DFT results

Within r2SCAN with semicore states, an O atom (bonded to 1 In and 2 Ga at 1.88 to 2.17 Å) in indium gallium oxide (amorphous, 1 In per 5 Ga) (defect-free, melt-quenched sample 8) (remark: such values missed their lab check; a learned potential made the glass; the sign means little, as η is near 1) is found to have a C_Q(¹⁷O) of -3.01 MHz.
Within LAK on r2SCAN geometries, an O atom (bonded to 2 In and 2 Zn; 3.36 Å from the defect) at interstitial H (charge +1; as a hydroxyl; nearest metals Zn at 2.4 Å, Zn at 2.5 Å, Zn at 2.7 Å, Zn at 2.8 Å and Ga at 3.1 Å) in amorphous In-Ga-Zn oxide (In:Ga:Zn = 3:1:2) (remark: such values missed their lab check; a learned potential made the glass; the sign means little, as η is near 1) is found to have a C_Q(¹⁷O) of -2.05 MHz.
Within r2SCAN with semicore states, an O atom (bonded to 3 In at 2.07 to 2.09 Å) in amorphous In-Ga-Zn oxide (In:Ga:Zn = 10:1:1) (defect-free, quenched sample 6) (remark: such values missed their lab check; a learned potential made the glass) is found to have a C_Q(¹⁷O) of 4.85 MHz.
Within r²SCAN, an O atom (bonded to 1 In, 1 Ga and 1 Zn; 3.24 Å from the defect) at an O vacancy holding one H (charge -1; as H on metal; the missing O was bonded to 3 In and 1 Zn; nearest metals In at 1.7 Å, Zn at 1.7 Å, In at 2.1 Å, In at 2.5 Å and Ga at 3.6 Å) in InGaZnO₄ (amorphous) (remark: such values missed their lab check; a learned potential made the glass; it may ionize in a larger cell; metals trap two of the electrons, and in HSE06 such forms are almost never as stable as charge +1) is found to have a C_Q(¹⁷O) of 4.46 MHz and an electric field gradient asymmetry parameter of 0.44.